Calculated properties

GGA-PBEsol predicts that randomly distributed N interstitials in cubic Ir in Fm-3m (2.9 for every 100 atomic sites of the perfect crystal) has a typical N–N NN distance of 5.32 Å, a typical d_NN(N→Ir) of 1.91 Å and a typical Ir–Ir NN distance of 2.68 Å.
r²SCAN + spin-orbit coupling + Boltzmann transport with a constant relaxation time predicts that L12 Ni3Ge in Pm-3m (at the r2SCAN equilibrium geometry) (remark: the same calculation in r2SCAN missed its lab check on Hall coefficients for a constant mean free path; the mean Hall coefficient's sign depends on the scattering that is assumed) has an ordinary Hall coefficient for ω_cτ ≪ 1 at 295 K (R_H < 0 for electrons) of -8.84 ×10⁻¹⁰ m³/C.
rev-vdW-DF2 gives a substitutional Zn atom in the top layer of W(100) (remark: a whole plane shifted sideways, so it may depend on the slab's size) a signed vertical distance of Zn above the clean slab's top atoms of 0.13 Å, a Zn displacement from the ideal lattice site of 0.28 Å, a shortest d(Zn–W) of 2.75 Å, a net charge on zinc (Bader partitioning) of -0.06 e and a greatest distance moved by a host atom of 0.26 Å.
PBEsol (partly with r²SCAN force constants) + T-matrix and Boltzmann transport gives the point defect P(In) in rhombohedral zinc indium gallium oxide (ZnInGaO4) in R3m (ordered approximant, net defect charge +2 e, 1×10²⁶ defects/m³, e-ph scattering omitted) (remark: the same calculation in r2SCAN missed its lab check on dopants that give free carriers; the defect's scattering is probably a little low; the real, disordered material conducts heat much less well) a mean phonon-defect scattering rate τ⁻¹ at 0.5 THz from the force-constant perturbation V_K alone of 0.022 ns⁻¹, a mean phonon-defect scattering rate τ⁻¹ at 1 THz from the force-constant perturbation V_K alone of 0.36 ns⁻¹, a mean phonon-defect scattering rate τ⁻¹ at 1.5 THz from the force-constant perturbation V_K alone of 2.1 ns⁻¹, a mean phonon-defect scattering rate τ⁻¹ at 2 THz from the force-constant perturbation V_K alone of 10 ns⁻¹, a mean phonon-defect scattering rate τ⁻¹ at 3 THz from the force-constant perturbation V_K alone of 76 ns⁻¹ and a mean phonon-defect scattering rate τ⁻¹ at 4 THz from the force-constant perturbation V_K alone of 88 ns⁻¹.
HSE06 on r²SCAN+rVV10 geometries predicts that ZnO (wurtzite, P6_3mc) ((0001) film, -2% biaxial strain, homogeneous polarization switching via the h-BN-like structure) (remark: not checked against measurements) has an energy barrier to polarisation reversal, ΔE_b of 411.2 meV per formula unit.
RPBE predicts that interstitial Al in Al8Mo3 in C2/m (cell with β = 101°) (remark: the same calculation in r2SCAN missed its lab check on diffusion in compounds; the path runs obliquely to this direction) has a c-axis migration barrier of 1.21 eV and a Q∥c (formation plus migration), stoichiometric crystal at 300 °C of 4.86 eV.
r²SCAN+rVV10 predicts that an isolated iridium adatom on the (110) surface of tantalum subjected to 1.5% tensile biaxial strain (remark: not checked against measurements) has an activation energy for adatom hopping along the easiest direction of 0.816 eV.
rev-vdW-DF2 predicts that the reaction EtCpH* → (EtCp)* + H* on Al/Co-terminated CoAl(110) (EtCpH: 1-ethylcyclopentadiene) has a d_TS(C-H), breaking bond of 1.48 Å, a transition-state imaginary-mode wavenumber with immobile slab atoms, sign dropped of 843 cm⁻¹, a total net Bader charge of the adsorbed species in the TS geometry of -0.72 e and a ΔZPE‡ (forward) of -0.13 eV.
r²SCAN+rVV10 predicts that the F-capped α-cristobalite SiO2 (101) facet (4.9 F per nm²) further modified by swapping out single O atoms for 2 F each at a density of 2.5 swaps per nm² (surface area of 1.63 nm² per cell) has a vacuum level shift relative to the unmodified surface, referenced to the electrostatic potential deep in the slab of 0.08 eV.
GGA-PBEsol predicts that P42/nmc Al:ZrO2 (6.25% Al on the cation sublattice, 1.56% compensating V_O on the O sublattice, dopants filling adjacent (010) cation planes in sequence, indexed in the polar-phase cell) (supercell of Zr30Al2O63, σ_ij = 0 for all components) (remark: not checked against measurements) has an orientationally averaged ε_∞ of 5.49.
GGA-PBEsol gives C substituting for Si at the coincidence interface of C54 TiSi2(001) with Si-terminated 3C-SiC(111) (one solute in every 0.59 nm², 3:7 surface cells coincident, 10.7° twist, SiC lattice strained by 1.6% and 1%, axes ordered from a (shortest) to c (longest)) (remark: the same calculation in r2SCAN missed its lab check; an idealized interface, with no sites tried inside the SiC) a change in ideal work of separation per segregant atom, Rice-Wang thermodynamic model, segregant on the TiSi2 fracture surface (negative if embrittling) of -0.54 eV.
B2GP-PLYP-D3(BJ)//ωB97X-D3(BJ) predicts that the gas-phase dissociative electron attachment e⁻ + SnH3(tBu) → SnH2(tBu)⁻ + H (remark: not checked against measurements) has a 0 K thermochemical limit for the reaction of 1.31 eV.
r²SCAN+rVV10 predicts that butylphosphonic acid adsorbed on clean C54-TiSi2(001) (A = 1.57 nm² per cell) (remark: the slab has a lower form) has a supercell dipole moment change due to adsorption, positive when the positive end points to the vacuum of 0.48 e Å, an adsorption-induced work function change of -0.57 eV, a zero-point energy correction to the adsorption energy of 0.03 eV and an entropy of adsorption in the harmonic approximation at 250 °C and 1 bar of -233 J/(mol K).
PBE0-D3(BJ)/SMD//B3LYP-D4 predicts that the aqueous cleavage of the Si-O bond of Si(CH3)3-OSiH3 (a cluster model of a low-k organosilicate) by H2O2 (keeping its O-O bond) (3 further explicit waters, etchant at 1 mol/L, associative path) (remark: this method missed its lab check; the change with temperature is unreliable) has a base-10 logarithm of the per-bond Eyring rate in s⁻¹ at 80 °C and an etchant concentration of 1 mol L⁻¹ of -9.0.
HSE06 hybrid DFT predicts that rhombohedral zirconium aluminum carbide (Zr2Al4C5) in R-3m (at the r2SCAN equilibrium geometry) has an areal ballistic conductance for transport normal to the (0001) plane of 0.0933 ×10¹⁵ S/m², an areal ballistic conductance for transport normal to the (10-10) plane of 0.166 ×10¹⁵ S/m², an areal ballistic conductance for transport normal to the (11-20) plane of 0.168 ×10¹⁵ S/m² and an areal ballistic conductance for transport normal to the (10-11) plane of 0.166 ×10¹⁵ S/m².
rev-vdW-DF2//r²SCAN+rVV10 gives the reaction OMe* + H* → MeOH (ligand's removal by adsorbed hydrogen; following MeOH → OMe* + H*) on bare Ru(0001) (1.01 nm² cell) (remark: not checked against measurements) a net reaction energy to the desorbed, separated products of 1.42 eV, a reaction energy with products still adsorbed of 0.67 eV and an energy of desorption of the gaseous product of 0.74 eV.
r²SCAN-D4/SMD//B3LYP-D4 gives Si–O bond cleavage in SiF3-OSi(OH)F2 (a cluster model of SiO2) by HF in aqueous solution (3 additional explicit water molecules, 1 M etchant, associative mechanism) (remark: this method missed its lab check; the change with temperature is unreliable) a base-10 logarithm of the per-bond Eyring rate in s⁻¹ at 80 °C and an etchant concentration of 1 mol L⁻¹ of 9.2.
rev-vdW-DF2//r²SCAN+rVV10 gives the etch step (*Si)SiI3 + H2O(g) → *SiH + SiI3(OH)(g) (H2O breaking the last Si-Si back bond) on Si(111) with a monolayer of H (one on each outermost Si atom) (simulation cell of 1.15 nm²) (remark: not checked against measurements) an E_ads = E(surface + reactant) − E(surface) − E(reactant) of -0.21 eV, a net energy change from isolated reactants to isolated products of -0.31 eV, an E(adsorbed products) − E(separated reactants) of -0.73 eV and a desorption energy E_des of the volatile product of 0.43 eV.
binary-encounter-Bethe (BEB) theory on Hartree-Fock orbitals with an ωB97M-V threshold gives gaseous RuH2(CO)3 (name: tricarbonyldihydridoruthenium) (remark: not checked against measurements; Hartree-Fock's electronic state may differ from DFT's) a total electron ionization cross section at 70 eV of 13.2 Å², a total electron ionization cross section at 100 eV of 13.4 Å², a total electron ionization cross section at 200 eV of 11.4 Å², a total electron ionization cross section at 500 eV of 7.04 Å² and a total electron ionization cross section at 1000 eV of 4.37 Å².
rev-vdW-DF2 predicts that an adsorbed 1,5-COD layer on Cu(111) (0.9 nm² cell, cod: 1,5-cyclooctadiene) (remark: not checked against measurements; at best metastable in rev-vdW-DF2; a forced packing, past saturation) has a coverage-averaged adsorption energy at 4.4/nm², per adsorbate, negative when stable of 1.55 eV.
r2SCAN meta-GGA predicts that an O atom (bonded to 3 In; to 4 In without the defect; 1.65 Å from the defect) at an O vacancy (charge +2; the missing O was bonded to 4 In; nearest metals In at 1.9 Å, In at 2.3 Å, In at 2.6 Å, In at 2.8 Å and In at 3.0 Å) in am-In2O3 (remark: not checked against measurements; a learned potential made the glass; without the cell's charged background, about 0.2 eV higher per unit of positive charge; with the core hole its sign may differ) has an initial-state ΔBE(O 1s) vs. the O mean in the defect-free film of 0.31 eV and an O 1s binding energy shift in the initial-state approximation, relative to the same atom without the defect of 0.32 eV.
HSE06 on r²SCAN geometries predicts that a Zn atom (bonded to 4 O; 3.71 Å from the defect) at interstitial H (charge -1; as a hydroxyl; nearest metals Ga at 2.4 Å, Ga at 2.5 Å, Zn at 2.6 Å, Zn at 2.7 Å and In at 2.8 Å) in amorphous mixed oxide of indium, gallium and zinc in the atomic proportions 1:3:2 (remark: such values missed their lab check; a learned potential made the glass; metals trap two of the electrons, and in HSE06 such forms are almost never as stable as charge +1) has a ⁶⁷Zn quadrupolar coupling constant C_Q of -16.7 MHz.
r²SCAN+rVV10 predicts that P21/c monoclinic Hf0.5Zr0.5O2 with 6.25% La and 6.25% Ga cation-site substitution and 3.12% compensating O-site vacancies (stress-free, Hf14Zr14La2Ga2O62 SQS supercell, one configuration) has an effective CN of La of 6.9, an average bond length l_av of La of 2.406 Å, an effective CN of Hf of 6.5, an average bond length l_av of Hf of 2.120 Å, an effective CN of Zr of 6.6 and an average bond length l_av of Zr of 2.139 Å.
optB88-vdW//r²SCAN+rVV10 predicts that the reaction Si2Cl6 → Si(SiCl3)Cl2* + Cl* on pristine TiN(100) (A = 1.16 nm² per cell) (remark: r2SCAN+rVV10 missed its lab check on barriers; a lower path may exist; an unconfirmed saddle; the adsorbed molecule has a nearly broken bond) has a surface reaction barrier starting from the adsorbed state of 0.23 eV.
PBE0-D3(BJ) gives the gas-phase reaction Ru(hfac)2(CO)2 → Ru(hfac)(CO)2 + hfac (hfac: hexafluoroacetylacetonato) a shortest Ru-O distance to the leaving ligand in the reactant of 2.042 Å, a r_max(Ru–O), leaving ligand, reactant of 2.065 Å, a cumulative Wiberg-Mayer bond order of the leaving ligand to the remaining fragment of 0.71, a Σq_Bader over the atoms of the leaving ligand, reactant state of -0.63 e and a D_e (frozen fragment geometries) of 469 kJ/mol.
HSE06 (partly with r²SCAN force constants) + T-matrix and Boltzmann transport predicts that Ge on In's site in wurtzite InN in P63mc (charge +1, no free-carrier scattering, averaged over directions) (remark: the same calculation in r2SCAN missed its lab check on dopants that give free carriers; the defect's scattering is probably a little low) has a phononic thermal conductivity at 300 K with 1 × 10¹⁷ defects per cubic centimeter of 132 W/mK, a lattice thermal conductivity at 300 K for a defect concentration of 1 × 10¹⁸ cm⁻³ of 130 W/mK, a phonon thermal conductivity at 300 K and a defect density of 1 × 10¹⁹ cm⁻³ of 116 W/mK, a lattice thermal conductivity κ_L (300 K, 1e20 defects/cm³) of 76.8 W/mK and a κ_lat(300 K) at a defect concentration of 1×10²¹ cm⁻³ of 34.2 W/mK.
ωB97M-V/SMD//B3LYP-D4 with 12 explicit outer waters predicts that ligand substitution in aqueous medium ([Zr(OH)4(H2O)2] + H2O2 ⇄ [Zr(O2)(OH)2(H2O)2] + 2 H2O) (ligand, in any protonation state: peroxide) (remark: not checked against measurements, and ωB97M-V/SMD's mean absolute error on binding constants is 1.8 log units) has a decimal logarithm of the equilibrium constant K at 25 °C of 0.5 and a standard-state reaction Gibbs free energy (25 °C) of -2.7 kJ/mol.
r²SCAN+rVV10 gives the band of the N-H stretch of weakly hydrogen-bonded NH bonded to two Si (one mode per cell) on amorphous Si3N4 slab bearing 4.3 NH2 and 4.3 NH per square nanometer of surface (in-plane cell area of 1.2 nm²) (remark: such values missed their lab check in r2SCAN+rVV10; one small patch, and a learned potential made the glass) a harmonic frequency ω of 3463 cm⁻¹ and a vibrational wavenumber in the harmonic approximation with hydrogen exchanged for deuterium of 2534 cm⁻¹.
PBE0-D3(BJ)//ωB97X-D3(BJ) gives the gas-phase EI fragmentation pathway RhOF + e⁻ → RhO + F⁺ + 2e⁻ (remark: not checked against measurements) a 0 K thermochemical limit for the reaction of 21.43 eV.
r2SCAN meta-GGA gives the intrinsic stacking fault on (111) in a random fcc Ag0.75Au0.25 alloy (without segregation) (remark: this method missed its lab check) a γ_SF of 21.7 mJ/m².
PBE0-D3(BJ) gives the gas-phase reaction HiPr-amd → CH3CH(CH3)NHC(CH3)NCHCH3 + CH3 (HiPr-amd: N,N'-diisopropylacetamidine) (remark: not checked against measurements) a ΔH_rxn at 298 K of 298.0 kJ/mol and an entropy change on reaction at a temperature of 298 K and a pressure of 1 bar of 176 J/(mol K).
r²SCAN on HSE06 geometries gives the point defect C(i) in monoclinic HfO2 in P2_1/c (charge -1, spin 1/2, about C1 symmetry, nucleus: O with 4 Hf at 2.15 to 2.27 Å, 2.68 Å from the atom with the most spin) (remark: this charge is never the stable one; in a test radical the isotropic part was over 25% off the all-electron value) an isotropic ¹⁷O HFCC of -29.5 MHz and an axial component of the ¹⁷O hyperfine tensor, (A∥ − A_iso)/2 of -7.23 MHz.